* [Sr(C2H6O7P2)(H2O)5] in aqueous solution, square antiprismatic, singlet, ligand bound by 1 alcohol OH and 2 phosphoryl O, protonated at coordinated alcohol O and phosphoryl O ×2; ligand, in any protonation state: 1-hydroxyethane-1,1-diphosphonate: B3LYP-D4/C-PCM with no outer waters shortest bond length from Sr to the ligand's phosphoryl O 2.558 Å, longest bond length from Sr to the ligand's phosphoryl O 2.583 Å, bond length from Sr to the ligand's alcohol OH 2.689 Å, shortest Sr–OH2 bond length 2.604 Å, largest Sr–Ow bond distance 2.704 Å